Calculated properties

PBEsol ΔSCF on r²SCAN+rVV10 geometries predicts that a surface Hf atom (bonded to 6 O; 0.8 Å below the adsorbate-free surface's top heavy atom) beside intact adsorbed C2H4 on bare m-HfO2(001) surface (adsorbed at an areal density of 0.95/nm²) (remark: its lab check passed, but had no case like this; the surface is metastable, as it has a lower form; a bond of the surface opens; less sure for a transition metal in a compound) has an E_B(Hf 4f7/2) − E_B(substrate Hf 4f7/2) of 0.06 eV.